DFT results

r²SCAN+U predicts that Cu3WO6 [Pa-3] has a bulk modulus of 131 GPa.
r2SCAN predicts that CuGaAlPN4 [Pc] has a bulk modulus of 209 GPa.
r²SCAN+U gives Cs3Na2Mn2F9 [I4/mmm] a volume of 16.7 Å³ per atom.
r2SCAN gives Pr2RhPt3 [P63/mmc] a density of 13.76 g/cm³, an energy above competing phases of 54 meV/atom and a states at Fermi level of 0.73 per eV per atom.